Relaxed structures from a DFT study of Al on Si's site at the Si core of the 30° Shockley partial in SiC (F-43m)

They can include metastable forms and reference structures, such as a clean host or a free molecule. Learned potentials proposed many of the starting structures, and made any amorphous part.

The defect in the dipole's cell (AlC288Si287, charge +1), relaxed in r2SCAN:
576
Lattice="16.4965 -15.1155 0.7512 15.6266 15.1155 -0.6638 0 0 12.3218" pbc="T T T"
C 9.607 7.226 -0.272
Si 20.338 5.352 -0.159
C 20.322 7.226 -0.169
Si 11.402 7.852 -0.19
Si 22.092 7.859 -0.224
C 11.419 9.749 -0.174
Si 13.271 2.825 -0.087
Si 18.614 2.833 -0.068
C 13.223 4.71 -0.14
C 18.573 4.714 -0.116
Si 15.002 5.338 -0.118
C 14.986 7.223 -0.133
Si 16.765 7.851 -0.128
C 16.77 9.736 -0.107
Si 13.219 10.369 -0.115
Si 18.547 10.363 -0.125
C 18.568 12.246 -0.076
C 13.265 12.256 -0.052
Si 11.668 0.3 0.044
Si 16.94 0.312 0.045
C 16.856 2.197 -0.045
Si 15.067 12.9 -0.028
C 9.975 -0.363 0.117
C 15.18 -0.319 0.059
C 13.503 -2.834 0.169
Si 9.988 -2.252 0.23
Si 20.642 -2.199 0.194
C 22.516 -5.341 0.322
C 24.311 -2.781 0.339
Si 8.253 -4.814 0.366
Si 24.308 -4.702 0.39
C 8.273 -2.995 0.36
C 6.464 -5.394 0.454
Si 4.705 -2.235 0.545
Si 26.14 -2.214 0.6
C 4.736 -0.339 0.655
Si 3.049 0.317 0.738
C 26.256 -0.342 0.767
C 31.694 -0.321 0.826
Si 29.937 0.312 0.89
C 3.237 2.209 0.909
Si 5.058 2.817 0.972
Si 26.564 2.916 1.139
C 5.098 4.711 1.058
Si 24.776 0.505 1.191
C 26.545 4.78 1.157
Si 6.903 5.313 1.191
Si 8.707 7.865 1.243
C 7.369 -0.503 1.258
C 8.786 2.143 1.318
C 24.784 2.308 1.268
C 10.525 4.7 1.33
Si 22.997 5.384 1.295
C 22.987 7.248 1.3
Si 10.565 2.808 1.387
Si 21.262 2.857 1.416
C 15.903 4.71 1.431
C 21.237 4.731 1.374
Si 12.312 5.333 1.383
Si 17.675 5.341 1.422
C 12.303 7.225 1.364
C 17.657 7.223 1.408
Si 14.091 7.851 1.403
Si 19.43 7.852 1.381
C 14.104 9.74 1.426
C 19.43 9.73 1.398
Si 15.89 10.37 1.443
C 14.181 2.195 1.478
C 19.518 2.205 1.479
Si 15.949 2.826 1.481
C 15.931 12.259 1.501
Si 17.719 12.894 1.491
C 12.527 -0.325 1.623
C 17.857 -0.318 1.599
C 23.201 -0.284 1.607
Si 9.001 0.268 1.572
Si 14.28 0.31 1.589
Si 19.607 0.323 1.577
C 14.404 -12.9 1.687
Si 16.187 -12.272 1.666
C 16.234 -10.379 1.728
Si 18.02 -9.755 1.741
Si 16.222 -4.718 1.741
C 16.178 -2.832 1.694
Si 12.61 -2.209 1.708
Si 17.946 -2.204 1.693
Si 12.699 -9.728 1.776
C 12.692 -7.85 1.794
C 18.033 -7.863 1.766
Si 14.469 -7.227 1.765
Si 19.821 -7.241 1.803
C 14.448 -5.344 1.753
C 19.814 -5.345 1.786
Si 10.888 -4.733 1.816
Si 21.601 -4.719 1.835
C 10.856 -2.852 1.781
C 21.573 -2.816 1.776
Si 7.358 -2.304 1.84
Si 23.361 -2.188 1.818
C 23.414 -7.89 1.922
Si 9.138 -7.245 1.896
C 9.125 -5.379 1.908
C 25.215 -5.335 1.967
Si 5.575 -4.764 2.008
C 5.589 -2.894 2.035
Si 27.02 -4.723 2.104
Si 5.798 0.272 2.112
C 27.048 -2.814 2.168
Si 28.888 -2.203 2.247
C 2.191 -0.327 2.272
Si 0.444 0.313 2.317
C 29.072 -0.347 2.385
Al 27.266 0.356 2.464
C 5.989 2.152 2.503
C 27.385 2.318 2.654
Si 25.669 5.389 2.729
Si 7.816 2.741 2.781
Si 23.879 2.916 2.831
C 7.813 4.661 2.768
C 23.89 4.767 2.818
Si 9.606 5.316 2.843
C 9.607 7.225 2.809
C 13.219 4.706 2.941
Si 20.338 5.354 2.921
C 14.987 7.223 2.947
C 20.323 7.231 2.91
Si 11.401 7.854 2.888
Si 22.094 7.868 2.853
C 11.416 9.754 2.904
C 11.483 2.183 2.97
C 16.857 2.197 3.033
C 22.156 2.232 2.96
Si 13.265 2.819 2.996
Si 18.614 2.834 3.011
C 18.574 4.715 2.962
Si 15.001 5.336 2.962
Si 16.767 7.852 2.952
C 16.776 9.74 2.972
Si 13.215 10.37 2.967
Si 18.557 10.367 2.955
C 13.255 12.257 3.033
C 18.6 12.257 3.003
C 15.195 -0.321 3.134
C 20.513 -0.311 3.143
Si 11.585 0.302 3.136
Si 16.945 0.312 3.12
Si 22.232 0.365 3.088
Si 15.054 12.899 3.054
C 17.061 -12.905 3.194
Si 18.857 -12.277 3.208
Si 13.531 -12.246 3.249
C 13.513 -2.84 3.248
Si 15.273 -2.206 3.221
C 9.792 -0.344 3.217
C 13.578 -10.357 3.3
C 18.905 -10.385 3.282
Si 20.701 -9.768 3.339
Si 15.353 -9.74 3.278
C 15.359 -7.854 3.301
Si 11.804 -7.232 3.348
Si 17.138 -7.232 3.302
C 11.786 -5.356 3.341
C 17.123 -5.344 3.291
Si 13.553 -4.722 3.295
Si 18.903 -4.721 3.309
C 18.861 -2.831 3.258
Si 9.944 -2.219 3.314
Si 20.634 -2.201 3.278
C 10.031 -7.866 3.408
C 20.719 -7.869 3.357
Si 22.513 -7.25 3.434
C 22.516 -5.339 3.404
C 24.31 -2.773 3.428
C 6.456 -5.376 3.533
Si 8.218 -4.734 3.452
Si 24.309 -4.701 3.474
C 8.18 -2.819 3.451
Si 4.767 -2.244 3.621
Si 26.141 -2.198 3.717
C 4.948 -0.351 3.712
Si 3.148 0.301 3.801
C 31.656 -0.322 3.922
Si 29.903 0.315 3.944
C 26.242 -0.331 4.038
C 3.262 2.196 3.983
Si 5.074 2.807 4.046
C 5.104 4.706 4.131
Si 26.553 2.921 4.207
C 26.54 4.782 4.26
Si 6.906 5.313 4.268
Si 8.707 7.865 4.323
Si 24.737 0.515 4.386
C 8.752 2.125 4.418
C 24.769 2.315 4.363
C 10.518 4.691 4.413
Si 22.992 5.387 4.375
C 12.301 7.222 4.442
C 22.985 7.25 4.372
Si 10.552 2.794 4.474
Si 21.253 2.857 4.505
C 15.904 4.709 4.511
C 21.233 4.731 4.453
Si 12.309 5.328 4.463
Si 17.675 5.34 4.502
C 17.657 7.222 4.489
Si 14.091 7.849 4.483
Si 19.43 7.851 4.462
C 14.104 9.738 4.504
C 19.428 9.727 4.481
Si 15.892 10.368 4.52
C 14.184 2.194 4.556
C 19.509 2.204 4.559
Si 15.951 2.825 4.56
C 15.934 12.258 4.573
Si 17.722 12.895 4.562
Si 16.181 -12.271 4.745
C 12.534 -0.328 4.67
C 17.841 -0.32 4.678
C 23.155 -0.284 4.676
Si 14.284 0.308 4.65
Si 19.587 0.321 4.66
C 14.395 -12.901 4.763
C 16.23 -10.379 4.808
Si 18.017 -9.753 4.822
C 18.031 -7.862 4.846
Si 14.467 -7.228 4.847
C 14.446 -5.345 4.837
Si 16.22 -4.72 4.823
C 10.857 -2.858 4.836
C 16.173 -2.834 4.776
Si 12.61 -2.212 4.776
Si 17.939 -2.206 4.775
Si 8.93 0.26 4.824
Si 12.696 -9.728 4.858
C 12.691 -7.851 4.879
Si 19.819 -7.241 4.884
C 19.812 -5.345 4.867
Si 10.889 -4.736 4.883
Si 21.598 -4.718 4.918
C 21.567 -2.817 4.859
Si 23.351 -2.179 4.904
C 23.415 -7.891 5
Si 9.137 -7.247 4.957
C 9.125 -5.383 4.953
C 25.216 -5.336 5.048
Si 5.572 -4.769 5.099
C 5.577 -2.903 5.147
Si 7.337 -2.297 5.101
Si 27.022 -4.729 5.187
C 27.052 -2.829 5.259
Si 28.871 -2.215 5.327
C 2.203 -0.325 5.316
Si 0.451 0.315 5.37
Si 5.722 0.289 5.365
C 28.976 -0.315 5.476
Si 27.238 0.356 5.579
C 5.957 2.176 5.602
C 7.342 -0.491 5.681
C 27.37 2.239 5.724
C 7.808 4.67 5.85
Si 25.657 5.401 5.816
Si 7.798 2.756 5.872
Si 23.867 2.931 5.926
C 23.877 4.785 5.897
Si 9.604 5.318 5.924
C 9.607 7.226 5.89
Si 22.092 7.859 5.933
C 11.501 2.184 6.048
C 22.146 2.228 6.039
C 13.223 4.709 6.021
C 18.572 4.713 6.044
Si 15.003 5.337 6.043
Si 20.337 5.351 6.003
C 14.986 7.222 6.028
C 20.322 7.226 5.991
Si 11.403 7.851 5.969
Si 16.766 7.85 6.033
C 11.421 9.749 5.983
Si 13.219 10.37 6.043
Si 18.548 10.362 6.035
C 16.854 2.195 6.116
Si 13.272 2.824 6.074
Si 18.612 2.832 6.095
C 16.771 9.735 6.053
C 18.569 12.246 6.084
C 13.263 12.264 6.106
Si 15.066 12.897 6.129
C 15.177 -0.32 6.218
C 20.483 -0.309 6.212
Si 11.669 0.299 6.205
Si 16.935 0.311 6.203
Si 22.209 0.349 6.17
C 17.064 -12.905 6.268
Si 13.533 -12.263 6.323
Si 18.861 -12.278 6.282
C 13.502 -2.835 6.329
C 18.854 -2.834 6.337
Si 15.265 -2.206 6.302
C 9.976 -0.364 6.278
C 13.566 -10.375 6.38
C 18.907 -10.386 6.356
Si 20.704 -9.771 6.415
Si 15.348 -9.749 6.358
C 15.355 -7.861 6.382
C 20.721 -7.872 6.436
Si 11.798 -7.227 6.43
Si 17.136 -7.236 6.383
C 11.777 -5.349 6.423
C 17.121 -5.348 6.371
Si 13.547 -4.719 6.376
Si 18.9 -4.724 6.39
Si 9.989 -2.252 6.391
Si 20.623 -2.198 6.357
C 10.021 -7.847 6.493
Si 22.515 -7.249 6.514
C 22.518 -5.338 6.485
Si 8.253 -4.815 6.526
C 8.274 -2.995 6.52
C 24.317 -2.765 6.505
C 6.464 -5.395 6.612
Si 24.313 -4.695 6.554
Si 4.706 -2.236 6.705
Si 26.149 -2.178 6.797
C 4.737 -0.339 6.816
Si 3.05 0.317 6.898
C 31.674 -0.322 6.986
Si 29.921 0.32 7.03
C 26.295 -0.278 7.09
C 3.238 2.209 7.07
Si 5.059 2.818 7.133
C 5.098 4.711 7.219
Si 26.526 2.906 7.296
C 26.543 4.771 7.329
C 7.37 -0.503 7.418
C 24.748 2.353 7.426
Si 6.904 5.314 7.352
Si 8.708 7.866 7.404
C 8.786 2.143 7.479
Si 10.566 2.807 7.548
C 10.525 4.699 7.491
C 21.234 4.732 7.537
Si 12.313 5.332 7.543
Si 22.99 5.396 7.458
C 12.304 7.223 7.523
C 22.983 7.257 7.459
Si 19.431 7.852 7.542
C 14.182 2.194 7.64
C 19.512 2.205 7.643
Si 15.95 2.825 7.643
Si 21.26 2.854 7.586
C 15.904 4.709 7.592
Si 17.675 5.341 7.584
C 17.658 7.223 7.57
Si 14.092 7.85 7.563
C 14.104 9.741 7.584
C 19.43 9.73 7.558
Si 15.892 10.369 7.602
C 23.085 -0.311 7.687
Si 9.002 0.268 7.733
Si 19.588 0.321 7.74
C 15.932 12.259 7.659
Si 17.72 12.894 7.65
C 14.399 -12.902 7.841
Si 16.187 -12.273 7.823
C 12.528 -0.325 7.785
C 17.842 -0.32 7.761
Si 14.281 0.31 7.751
Si 24.725 0.532 7.752
C 16.23 -10.382 7.888
Si 18.018 -9.757 7.901
Si 12.693 -9.733 7.937
C 18.031 -7.865 7.926
Si 14.466 -7.23 7.925
C 14.446 -5.347 7.915
C 19.81 -5.349 7.946
Si 16.219 -4.721 7.902
C 10.856 -2.852 7.943
C 16.172 -2.835 7.855
C 21.555 -2.826 7.936
Si 12.61 -2.209 7.87
Si 17.938 -2.206 7.855
C 12.69 -7.855 7.956
Si 19.819 -7.243 7.963
Si 10.888 -4.732 7.977
Si 21.595 -4.72 7.996
Si 7.359 -2.304 8
Si 23.331 -2.169 7.963
C 23.415 -7.889 8.082
Si 9.136 -7.241 8.059
C 9.124 -5.377 8.07
C 25.219 -5.334 8.127
Si 5.576 -4.764 8.168
C 5.59 -2.894 8.195
Si 27.026 -4.731 8.263
C 27.064 -2.833 8.328
Si 5.798 0.272 8.272
Si 28.886 -2.217 8.406
C 2.188 -0.327 8.428
Si 0.442 0.315 8.473
C 29.032 -0.321 8.551
Si 27.308 0.332 8.634
C 5.99 2.151 8.664
C 27.38 2.23 8.798
Si 7.817 2.741 8.942
C 7.813 4.661 8.928
Si 25.664 5.392 8.893
Si 23.889 2.955 8.998
C 23.878 4.802 8.983
Si 9.606 5.316 9.004
C 9.608 7.224 8.97
Si 11.404 7.849 9.048
Si 22.093 7.87 9.016
C 11.484 2.183 9.131
C 22.166 2.227 9.121
C 13.219 4.706 9.102
C 18.574 4.716 9.126
Si 15.001 5.336 9.123
Si 20.339 5.355 9.083
C 14.987 7.223 9.108
C 20.323 7.231 9.073
Si 16.767 7.852 9.113
C 11.42 9.745 9.063
C 16.776 9.74 9.133
Si 13.217 10.368 9.126
Si 18.557 10.367 9.115
Si 22.224 0.337 9.235
C 16.858 2.197 9.197
Si 13.265 2.819 9.157
Si 18.615 2.834 9.176
C 13.26 12.261 9.19
C 18.6 12.258 9.163
Si 15.06 12.896 9.213
C 15.195 -0.321 9.299
C 20.493 -0.311 9.305
Si 11.586 0.302 9.298
Si 16.946 0.312 9.286
C 17.06 -12.905 9.352
Si 13.536 -12.262 9.404
Si 18.858 -12.277 9.368
C 18.905 -10.385 9.442
Si 15.35 -9.748 9.438
C 13.513 -2.84 9.41
C 18.855 -2.834 9.418
Si 15.272 -2.206 9.383
Si 20.627 -2.2 9.438
C 9.792 -0.343 9.378
C 13.568 -10.374 9.459
Si 20.702 -9.767 9.499
C 15.355 -7.86 9.461
C 20.721 -7.868 9.517
Si 11.804 -7.232 9.51
Si 17.136 -7.236 9.463
C 11.786 -5.356 9.502
C 17.12 -5.347 9.451
Si 13.553 -4.722 9.456
Si 18.9 -4.723 9.47
Si 9.944 -2.218 9.475
C 10.032 -7.863 9.571
Si 22.516 -7.246 9.595
C 22.521 -5.333 9.563
Si 8.217 -4.732 9.613
Si 24.317 -4.687 9.63
C 8.179 -2.817 9.612
C 24.33 -2.751 9.576
C 6.456 -5.374 9.695
Si 4.768 -2.244 9.781
Si 26.184 -2.192 9.868
C 4.948 -0.351 9.871
Si 3.148 0.302 9.96
C 31.662 -0.324 10.075
Si 29.921 0.318 10.126
Si 24.791 0.526 10.133
C 3.261 2.197 10.143
C 26.432 -0.318 10.159
Si 5.073 2.807 10.206
C 5.104 4.706 10.291
Si 26.55 2.909 10.379
C 26.554 4.774 10.409
Si 6.906 5.313 10.428
C 24.79 2.342 10.511
Si 22.993 5.395 10.539
C 22.984 7.256 10.54
Si 8.707 7.865 10.482
C 8.752 2.125 10.579
Si 10.552 2.794 10.635
C 10.517 4.691 10.574
C 21.236 4.732 10.617
Si 12.309 5.328 10.625
C 12.301 7.222 10.604
Si 14.091 7.849 10.644
Si 19.43 7.851 10.624
C 19.427 9.728 10.643
C 14.184 2.195 10.717
C 19.518 2.205 10.724
Si 15.951 2.826 10.722
Si 21.265 2.855 10.659
C 15.904 4.71 10.673
Si 17.675 5.341 10.664
C 17.657 7.223 10.651
C 14.104 9.738 10.664
Si 15.892 10.369 10.682
C 15.934 12.258 10.735
Si 17.723 12.895 10.723
C 12.535 -0.328 10.832
C 17.851 -0.318 10.849
C 23.216 -0.273 10.803
Si 14.285 0.309 10.813
Si 19.6 0.322 10.824
C 14.399 -12.902 10.923
Si 16.185 -12.27 10.905
C 16.176 -2.833 10.938
Si 12.61 -2.212 10.937
Si 17.943 -2.205 10.937
C 16.23 -10.379 10.968
Si 18.017 -9.753 10.982
Si 12.7 -9.73 11.019
C 12.694 -7.852 11.039
C 18.032 -7.861 11.007
Si 14.468 -7.228 11.008
Si 19.82 -7.239 11.044
C 14.448 -5.345 10.998
C 19.815 -5.343 11.026
Si 10.889 -4.735 11.044
Si 16.221 -4.719 10.984
C 10.857 -2.857 10.997
C 21.575 -2.813 11.013
Si 23.363 -2.159 11.046
Si 8.929 0.261 10.985
Si 9.137 -7.243 11.117
C 9.125 -5.38 11.114
Si 21.602 -4.713 11.075
C 23.415 -7.891 11.161
C 25.216 -5.336 11.206
Si 5.572 -4.769 11.262
Si 27.025 -4.74 11.344
C 5.577 -2.903 11.309
Si 7.336 -2.297 11.262
C 27.063 -2.851 11.411
Si 28.884 -2.217 11.495
C 2.206 -0.325 11.473
Si 0.456 0.315 11.532
Si 5.721 0.289 11.526
C 29.027 -0.322 11.651
Si 27.295 0.336 11.702
C 7.341 -0.491 11.842
C 5.956 2.176 11.763
C 27.39 2.228 11.884
Si 7.797 2.756 12.033
C 7.807 4.67 12.01
Si 25.664 5.401 11.968
Si 23.901 2.922 12.053
C 23.888 4.778 12.06
Si 9.604 5.318 12.085
C 11.5 2.184 12.209
C 22.171 2.236 12.2
Si 22.266 0.366 12.295
C 17.064 -12.904 12.428
Si 18.861 -12.277 12.443
C 20.534 -0.307 12.384
Si 13.543 -12.264 12.491
C 13.571 -10.374 12.541
C 18.907 -10.386 12.517
Si 15.352 -9.747 12.52
C 15.358 -7.859 12.543
Si 17.138 -7.234 12.544
C 17.125 -5.345 12.532
Si 13.549 -4.718 12.537
Si 18.905 -4.72 12.55
C 18.866 -2.829 12.498
Si 15.267 -2.204 12.464
Si 20.703 -9.772 12.576
C 20.721 -7.872 12.597
C 10.024 -7.846 12.648
Si 11.801 -7.225 12.589
C 11.778 -5.348 12.583
Si 22.513 -7.251 12.674
